Simulation summary

compound, case, method, remark, result
V_Si(H)_4 complex in the near-interface region of HfSiO4 on Si(001), "depth 3.1 Å in the Si, upper (001) face against HfSiO4, interface 1", HISS, one site in one model; includes a wider rearrangement of the stack; the defect moves or rebonds away from this site; not checked against measurements, "total binding energy with respect to 4 isolated H atoms (positive = stable), with the charge state held at 0 10.89 eV; binding energy relative to 4 free H atoms (positive if bound), Fermi level at the VBM of Si 10.89 eV; binding energy w.r.t. 4 gas-phase H atoms (positive when bound), mid-gap Fermi level of Si 10.89 eV; energy to remove 4 H atoms to the free-atom limit, Fermi level at the bottom of the Si conduction band 10.89 eV"
Si vacancy with added 4 H near the interface of SiO2 on 4H-SiC(11-20), "4H-SiC side, 2.3 Å from interface no. 1", DFT-HSE06, one site in one model; not checked against measurements, binding energy (positive if bound) relative to 4 free H atoms (Fermi level at the CBM of 4H-SiC) 13.81 eV
a Si vacancy with added 4 H near the interface of HfO2 on Si(001), "3.1 Å into the Si from interface 1, the upper (001) face of Si against HfO2", DFT-HSE06, one site in one model; includes a wider rearrangement of the stack; its rebonding leaves an atom further out short of a bond; not checked against measurements, "binding energy w.r.t. 4 gas-phase H atoms (positive when bound), mid-gap Fermi level of Si 11.15 eV"